Simulation summary

Within r2SCAN-L, AgYIn2I6 in No. 146 (in the KYIn2I6 lattice) is found to have a calculated E_gap of 2.63 eV.

RuPtAl2 in No. 123 was studied in LAK, where its calculated E_gap equals 0.00 eV.

TiMo2S6 in No. 8 ((100) biaxial strain, ε = +2%) was studied in r2SCAN+D3(BJ), where its calculated E_gap equals 0.00 eV.

Within PBEsol, TiNbN in No. 129 (in the ZrNbN lattice) is found to have a calculated E_gap of 0.00 eV.